DFT results

## BiSbSTe2 [R3m], sheet, 3 layers
PBE+D3(BJ) results
remark: doubtful
electron affinity: 4.41 eV

## ordered W0.6Mo0.4Si2 [#12]
rVV10 results
density of electronic states g(E) within roughly 0.4 eV on either side of the Fermi level: 0.126 states/eV per atom

## Mg2CdZn3O6 [#8]
revPBE+D3(BJ) results
remark: doubtful: it includes the strain energy of another functional's geometry
excess enthalpy over a mechanical mixture of R3m MgZnO2 and R3m CdZnO2: -6.808 meV/atom

## LiGe2N3 [Cmc21], neutral Ge vacancy, 36-atom cell, from the pure elements
SevenNet-l3i5 (machine-learned potential) results
E_form: 8.90 eV

## Al2InGa2Sb5 [#5]
DFT-PBEsol results
harmonic average of the effective mass of holes over crystal directions: 0.080 m0
excess enthalpy over a mechanical mixture of C2 In3Ga2Sb5 and C2 Al3Ga2Sb5: 0.722 meV/atom

## Mg7SeTe6 [#166], neutral magnesium-site vacancy (site 4 of 4), 42-atom cell, from the pure elements
DFT-PBE results
remark: doubtful
E_form: 2.59 eV

## alpha-V2O5, (010)-oriented surface, 17.3 Å film
DFT-PBEsol results
mean nearest-neighbour distance: 1.691 angstrom
height difference between the highest and lowest nuclei in the film: 15.92 angstrom
shortest interatomic distance: 1.578 angstrom

## HfO2 [#29], (100)-oriented surface, 10.4 Å film
DFT-PBEsol results
E_vac − E_VBM: 7.21 eV